Computed values

Crystal & Symmetry & Case & Theory & Remark & VBM depth below vacuum [eV] \\
\hline
monoclinic magnesium cadmium telluride Mg2Cd3Te5(100) surface & C2 & 20.4 Å thick film & TM & - & 5.31 \\
monoclinic cadmium mercury zinc telluride CdHg2Zn2Te5(100) surface & C2 & 15.0 Å thick film & AM05 & - & 5.13 \\
monoclinic Cu2HgGeSTe3(010) surface & Cm & 4.2 Å thick film & PBEsol & - & 5.22 \\
AsS2 & C2 & sheet, 2 layers & HSE06+D3 & doubtful: the cells may differ in a second way, such as a distortion that only some of them made, so their differences needn't come from the stated change & 6.20 \\
HfSn2GeO8 & Cmmm & (010) surface, 10.0 Å film & optB86b-vdW & - & 7.27 \\
4H-SiC(10-10) surface & - & H-capped slab of thickness 10.7 Å & r2SCAN & - & 5.17 \\
A-Gd2O3(11-20) surface & - & 3.7 Å thick film & EV93 & - & 3.78 \\
tetragonal YCuOSe(100) surface & P4/nmm & 7.7 Å thick film & r2SCAN & - & 3.66 \\
chalcopyrite AgGaS2 & I-42d & (110) surface, 4.0 Å film & LDA & - & 6.49 \\
tetragonal Cs2SnCl2I2(100) surface & I4/mmm & 8.3 Å thick film & HSE06 & - & 5.26 \\
tetragonal SmSF(100) surface & P4/nmm & 3.9 Å thick film & HSE06 & - & 7.02 \\
rhombohedral magnesium hafnium oxide MgHfO3(10-11) surface & R-3 & 13.1 Å thick film & r2SCAN & - & 6.53 \\
tetragonal cesium sodium tantalum sulfide CsNa2TaS4(100) surface & I-42m & 10.8 Å thick film & HSE06 & - & 6.43 \\
lithium chloride LiCl & - & slab cut parallel to the (110) plane, ~12 Å thick, outermost Li replaced by Ag & MS-PBEl & - & 5.95 \\
monoclinic strontium tungsten oxide SrWO4(010) surface & P2/c & 5.8 Å thick film & HISS & - & 8.80 \\
InGaTe2 & P-3m1 & sheet, 2 layers & rVV10 & - & 5.11 \\
trigonal AlGeTe3 & P-31m & free-standing 2D crystal, 2-layer & HISS & - & 5.93 \\
monoclinic KAsF6(001) surface & C2/m & 16.8 Å thick film & r2SCAN & - & 10.18 \\
trigonal YTlGeBr6(11-20) surface & P312 & 3.6 Å thick film & mBEEF & doubtful: the cell's symmetry or starting geometry may have kept it from a lower structure & 7.00 \\
MgCd2Zn2S5 & Cm & (010) surface, 5.9 Å film & HISS+SOC & - & 7.00 \\
monoclinic strontium lanthanum silver selenide SrLaAgSe3(100) surface & P21/m & 15.3 Å thick film & HISS+SOC & - & 6.07 \\
tetragonal sodium copper carbide NaCuC2(110) surface & P4/mmm & 13.1 Å thick film & HISS & - & 6.37 \\
monoclinic Ge2STe(010) surface & P21/m & 10.0 Å thick film & HISS & - & 5.36 \\
TlCdSb & Pnma & (010) surface, 7.4 Å film & r²SCAN+SOC & - & 4.22 \\
monoclinic GeSiO4(001) surface & P21/c & 9.4 Å thick film & PBEsol & - & 7.21 \\
tetragonal VOF(001) surface & P41212 & 6.1 Å thick film & HSE06 & - & 5.44 \\
orthorhombic strontium calcium phosphide Sr2CaP4(010) surface & Fdd2 & 8.6 Å thick film & HSE06 & - & 3.51 \\
SrTeO4 & P2/c & (001) surface, 10.6 Å film & HISS+SOC & - & 7.98 \\
orthorhombic potassium gallium hydride KGaH2(001) surface & Cmcm & 13.5 Å thick film & r²SCAN+D3(BJ)-ATM+SOC & - & 2.84 \\
rhombohedral MgPb3S2Se2(11-20) surface & R3m & 10.3 Å thick film & HISS+SOC & - & 5.10 \\
Hf2TiS2Se4 & C2/m & sheet, 1 layer & HSE06+D3 & - & 6.05 \\
Pb3CdSSe3 & - & free-standing 2D crystal & HSE06 & doubtful & 4.95 \\